Simulation summary

When KTi2VSb5 (Cmmm, no. 65) is calculated with r2SCAN+rVV10, the volume is 26.8 Å³/atom.
We ran r2SCAN meta-GGA on CaIr2SiAs (P4/nmm, no. 129) and found that its volume is 17.4 Å³/atom.
When RaHgSe (P4/nmm, no. 129) is calculated with r2SCAN+rVV10, the magnetic moment is 0.00 μB/atom.
When KGa3Cl8 (P2/c, no. 13) is calculated with r2SCAN+rVV10, the volume is 27.0 Å³/atom.
We ran HSE06 hybrid DFT on Al8B4C3 (R-3c, no. 167) and found that its theoretical least direct gap is 1.56 eV.
We ran HSE06 hybrid DFT on GaAlTiO5 (Pnma, no. 62) and found that its theoretical least direct gap is 5.82 eV.
We ran DFT (PBEsol) on Sc3Hf11C13 (R-3m, no. 166) and found that its formation energy is -0.87 eV/atom.
When Rh4ZnGa2Bi (I4/mmm, no. 139) is calculated with r2SCAN meta-GGA, the bulk modulus is 68 GPa.